Computed values

Mg2NiI6 (P-31m) / r2SCAN+U+rVV10 / exfoliation energy: 12.5 meV/Å² / exfoliation energy: 60 meV/atom / layer ionisation energy: 6.53 eV
CrP$_2$S$_7$ (C2) / r2SCAN+rVV10 / exfoliation energy: 10.6 meV/Å² / exfoliation energy: 42 meV/atom / exfoliation energy from a better stacking: 12.7 meV/Å² / layer states at Fermi level: 0.32 per eV per atom
CrPSe$_3$S (C2/m) / r2SCAN+rVV10 / exfoliation energy: 16.8 meV/Å² / exfoliation energy: 60 meV/atom / layer ionisation energy: 5.66 eV / layer electron affinity: 4.90 eV
ZrNBr (Pmmn) / r2SCAN+rVV10 / exfoliation energy: 14.3 meV/Å² / exfoliation energy: 35 meV/atom / layer ionisation energy: 6.71 eV / layer electron affinity: 4.48 eV / layer thickness between outermost nuclei: 5.95 Å